{"compound": "W3C15As2O15", "space_group": "No. 2", "method": "r2SCAN+rVV10", "modulus of rigidity [GPa]": 4, "Young modulus [GPa]": 12}
{"compound": "Sr10La2Cu3O6N6", "space_group": "Immm", "method": "r2SCAN", "modulus of rigidity [GPa]": 48, "Young modulus [GPa]": 121}